r²SCAN+rVV10 predicts that cubic Cl12Cs3Eu4 (Im-3) has a Eu 5d projected DOS at the Fermi level (states/eV per Eu atom) of 0.009, a Eu 4f projected DOS at the Fermi level (states/eV per Eu atom) of 4.11 and a Cl 3p projected DOS at the Fermi level (states/eV per Cl atom) of 0.032.

r2SCAN meta-GGA gives orthorhombic AlRuZr (Pnma) a Zr 4d projected DOS at the Fermi level (states/eV per Zr atom) of 0.59, a Ru 4d projected DOS at the Fermi level (states/eV per Ru atom) of 0.52 and an Al 3p projected DOS at the Fermi level (states/eV per Al atom) of 0.39.

r2SCAN meta-GGA gives tetragonal CoCuTa4 (P4/mcc) a Ta 5d projected DOS at the Fermi level (states/eV per Ta atom) of 1.01, a Co 3d projected DOS at the Fermi level (states/eV per Co atom) of 0.75 and a Cu 3d projected DOS at the Fermi level (states/eV per Cu atom) of 0.22.

r²SCAN+rVV10 gives monoclinic La5Se7 (C2/m) a La 5d projected DOS at the Fermi level (states/eV per La atom) of 0.29, a La 4f projected DOS at the Fermi level (states/eV per La atom) of 0.050 and a Se 4p projected DOS at the Fermi level (states/eV per Se atom) of 0.017.

r²SCAN+rVV10 gives orthorhombic Sc3Te4 (Cmmm) a Sc 3d projected DOS at the Fermi level (states/eV per Sc atom) of 0.68, a Te 5s projected DOS at the Fermi level (states/eV per Te atom) of 0.002 and a Te 5p projected DOS at the Fermi level (states/eV per Te atom) of 0.047.

r2SCAN meta-GGA gives tetragonal Ru2Si2SrY (P4mm) a Sr 4d projected DOS at the Fermi level (states/eV per Sr atom) of 0.90, an Y 4d projected DOS at the Fermi level (states/eV per Y atom) of 0.82, a Ru 4d projected DOS at the Fermi level (states/eV per Ru atom) of 0.49 and a Si 3p projected DOS at the Fermi level (states/eV per Si atom) of 0.31.

r2SCAN meta-GGA predicts that rhombohedral AuNi2Si4 (R-3m) has a Ni 3d projected DOS at the Fermi level (states/eV per Ni atom) of 0.16, an Au 5d projected DOS at the Fermi level (states/eV per Au atom) of 0.089 and a Si 3p projected DOS at the Fermi level (states/eV per Si atom) of 0.17.

r2SCAN meta-GGA predicts that BaMgAgAs2 (I-4m2) has a Ba 5d projected DOS at the Fermi level (states/eV per Ba atom) of 0.19, an Ag 4d projected DOS at the Fermi level (states/eV per Ag atom) of 0.18, an As 4s projected DOS at the Fermi level (states/eV per As atom) of 0.014 and an As 4p projected DOS at the Fermi level (states/eV per As atom) of 0.84.

r2SCAN meta-GGA predicts that tetragonal FeNbSn2 (I4mm) has a Nb 4d projected DOS at the Fermi level (states/eV per Nb atom) of 1.10, a Fe 3d projected DOS at the Fermi level (states/eV per Fe atom) of 0.43, a Sn 5s projected DOS at the Fermi level (states/eV per Sn atom) of 0.087 and a Sn 5p projected DOS at the Fermi level (states/eV per Sn atom) of 0.18.

r2SCAN meta-GGA predicts that MnPd3 (I4/mmm) has a Mn 3d projected DOS at the Fermi level (states/eV per Mn atom) of 0.20 and a Pd 4d projected DOS at the Fermi level (states/eV per Pd atom) of 0.59.

r2SCAN meta-GGA gives tetragonal RhRuScTi (P4mm) a Sc 3d projected DOS at the Fermi level (states/eV per Sc atom) of 0.19, a Ti 3d projected DOS at the Fermi level (states/eV per Ti atom) of 0.31, a Ru 4d projected DOS at the Fermi level (states/eV per Ru atom) of 0.094 and a Rh 4d projected DOS at the Fermi level (states/eV per Rh atom) of 0.22.

r2SCAN meta-GGA gives tetragonal CuGa4Pd (I4/mcm) a Pd 4d projected DOS at the Fermi level (states/eV per Pd atom) of 0.16, a Cu 3d projected DOS at the Fermi level (states/eV per Cu atom) of 0.13, a Ga 4s projected DOS at the Fermi level (states/eV per Ga atom) of 0.085 and a Ga 4p projected DOS at the Fermi level (states/eV per Ga atom) of 0.35.

r2SCAN meta-GGA predicts that MnPd3Zn2 (Cmmm) has a Mn 3d projected DOS at the Fermi level (states/eV per Mn atom) of 0.14, a Pd 4d projected DOS at the Fermi level (states/eV per Pd atom) of 0.081 and a Zn 3d projected DOS at the Fermi level (states/eV per Zn atom) of 0.005.

r2SCAN meta-GGA gives cubic CaO6Ra2Ru (Fm-3m) a Ra 6d projected DOS at the Fermi level (states/eV per Ra atom) of 0.099, a Ca 3d projected DOS at the Fermi level (states/eV per Ca atom) of 0.059, a Ru 4d projected DOS at the Fermi level (states/eV per Ru atom) of 2.06 and an O 2p projected DOS at the Fermi level (states/eV per O atom) of 0.47.

r2SCAN meta-GGA predicts that tetragonal InPt4Sb3Sr2 (P-4m2) has a Sr 4d projected DOS at the Fermi level (states/eV per Sr atom) of 0.45, a Pt 5d projected DOS at the Fermi level (states/eV per Pt atom) of 0.36, an In 5s projected DOS at the Fermi level (states/eV per In atom) of 0.095, an In 5p projected DOS at the Fermi level (states/eV per In atom) of 0.47, a Sb 5s projected DOS at the Fermi level (states/eV per Sb atom) of 0.062 and a Sb 5p projected DOS at the Fermi level (states/eV per Sb atom) of 0.46.

r2SCAN meta-GGA gives orthorhombic Pt6Sc5Ti (Immm) a Sc 3d projected DOS at the Fermi level (states/eV per Sc atom) of 0.67, a Ti 3d projected DOS at the Fermi level (states/eV per Ti atom) of 1.15 and a Pt 5d projected DOS at the Fermi level (states/eV per Pt atom) of 0.27.

r2SCAN meta-GGA gives orthorhombic Li2Nd2Si3 (Cmcm) a Nd 5d projected DOS at the Fermi level (states/eV per Nd atom) of 0.26 and a Si 3p projected DOS at the Fermi level (states/eV per Si atom) of 0.12.

r2SCAN meta-GGA gives Ti2NiZn (P4mm) a Ti 3d projected DOS at the Fermi level (states/eV per Ti atom) of 0.69, a Ni 3d projected DOS at the Fermi level (states/eV per Ni atom) of 0.38 and a Zn 3d projected DOS at the Fermi level (states/eV per Zn atom) of 0.007.

r²SCAN+rVV10 predicts that orthorhombic AsSn3 (Pmm2) has a Sn 5s projected DOS at the Fermi level (states/eV per Sn atom) of 0.066, a Sn 5p projected DOS at the Fermi level (states/eV per Sn atom) of 0.32, an As 4s projected DOS at the Fermi level (states/eV per As atom) of 0.024 and an As 4p projected DOS at the Fermi level (states/eV per As atom) of 0.34.

r2SCAN meta-GGA gives monoclinic Ag7Al3Sr2 (P2/m) a Sr 4d projected DOS at the Fermi level (states/eV per Sr atom) of 0.61, an Ag 4d projected DOS at the Fermi level (states/eV per Ag atom) of 0.055 and an Al 3p projected DOS at the Fermi level (states/eV per Al atom) of 0.59.

r2SCAN meta-GGA predicts that tetragonal IrNi2Pt (P4/mmm) has a Ni 3d projected DOS at the Fermi level (states/eV per Ni atom) of 0.71, an Ir 5d projected DOS at the Fermi level (states/eV per Ir atom) of 0.95 and a Pt 5d projected DOS at the Fermi level (states/eV per Pt atom) of 0.44.

r2SCAN meta-GGA gives Pd2TiIn (P4/mmm) a Pd 4d projected DOS at the Fermi level (states/eV per Pd atom) of 0.19, a Ti 3d projected DOS at the Fermi level (states/eV per Ti atom) of 1.00, an In 5s projected DOS at the Fermi level (states/eV per In atom) of 0.054 and an In 5p projected DOS at the Fermi level (states/eV per In atom) of 0.32.

r2SCAN meta-GGA gives Y6GaSe3S2 (C2/m) an Y 4d projected DOS at the Fermi level (states/eV per Y atom) of 0.57, a Ga 4s projected DOS at the Fermi level (states/eV per Ga atom) of 0.004, a Ga 4p projected DOS at the Fermi level (states/eV per Ga atom) of 0.21, a Se 4p projected DOS at the Fermi level (states/eV per Se atom) of 0.080 and a S 3p projected DOS at the Fermi level (states/eV per S atom) of 0.050.

r2SCAN meta-GGA gives LaRu2Ga3 (Cmcm) a La 5d projected DOS at the Fermi level (states/eV per La atom) of 0.49, a La 4f projected DOS at the Fermi level (states/eV per La atom) of 0.071, a Ru 4d projected DOS at the Fermi level (states/eV per Ru atom) of 0.91, a Ga 4s projected DOS at the Fermi level (states/eV per Ga atom) of 0.020 and a Ga 4p projected DOS at the Fermi level (states/eV per Ga atom) of 0.21.

r2SCAN meta-GGA predicts that orthorhombic PRhY2 (Amm2) has an Y 4d projected DOS at the Fermi level (states/eV per Y atom) of 0.11, a Rh 4d projected DOS at the Fermi level (states/eV per Rh atom) of 0.16 and a P 3p projected DOS at the Fermi level (states/eV per P atom) of 0.092.

r2SCAN meta-GGA gives Sr2AgAu6Zn (C2/m) a Sr 4d projected DOS at the Fermi level (states/eV per Sr atom) of 0.42, an Ag 4d projected DOS at the Fermi level (states/eV per Ag atom) of 0.060, an Au 5d projected DOS at the Fermi level (states/eV per Au atom) of 0.070 and a Zn 3d projected DOS at the Fermi level (states/eV per Zn atom) of 0.011.

r2SCAN meta-GGA predicts that ZrTaCr4 (F-43m) has a Zr 4d projected DOS at the Fermi level (states/eV per Zr atom) of 0.25, a Ta 5d projected DOS at the Fermi level (states/eV per Ta atom) of 0.28 and a Cr 3d projected DOS at the Fermi level (states/eV per Cr atom) of 0.58.

r2SCAN meta-GGA predicts that monoclinic In2PtY8 (C2/m) has an Y 4d projected DOS at the Fermi level (states/eV per Y atom) of 0.96, a Pt 5d projected DOS at the Fermi level (states/eV per Pt atom) of 0.22, an In 5s projected DOS at the Fermi level (states/eV per In atom) of 0.016 and an In 5p projected DOS at the Fermi level (states/eV per In atom) of 0.26.

r²SCAN+rVV10 gives 2H-NbTe2 a Nb 4d projected DOS at the Fermi level (states/eV per Nb atom) of 0.92, a Te 5s projected DOS at the Fermi level (states/eV per Te atom) of 0.012 and a Te 5p projected DOS at the Fermi level (states/eV per Te atom) of 0.20.

r2SCAN meta-GGA predicts that tetragonal NiPd9V2 (P4/mmm) has a V 3d projected DOS at the Fermi level (states/eV per V atom) of 1.94, a Ni 3d projected DOS at the Fermi level (states/eV per Ni atom) of 1.29 and a Pd 4d projected DOS at the Fermi level (states/eV per Pd atom) of 0.80.

r2SCAN meta-GGA predicts that hexagonal Ag3Ca3Mg2 (P63/mcm) has a Ca 3d projected DOS at the Fermi level (states/eV per Ca atom) of 0.64 and an Ag 4d projected DOS at the Fermi level (states/eV per Ag atom) of 0.028.

r2SCAN meta-GGA gives tetragonal Pd2RhSc3 (P4/mmm) a Sc 3d projected DOS at the Fermi level (states/eV per Sc atom) of 0.50, a Rh 4d projected DOS at the Fermi level (states/eV per Rh atom) of 0.47 and a Pd 4d projected DOS at the Fermi level (states/eV per Pd atom) of 0.18.